Computed values

| formula | case | method | r(Zn-Zn) [Å] | minimum Zn-Cl distance [Å] |
|---|---|---|---|---|
| gaseous [ZnCl2]2 | name: zinc dichloride dimer | ωB97X-D3(BJ) | 3.095 | 2.109 |